First-principles data

At the r²SCAN level, a (10-14)-oriented surface of ordered Ba0.5Sr0.5Pb3 [#166] shows a vacuum work function of 3.33 eV.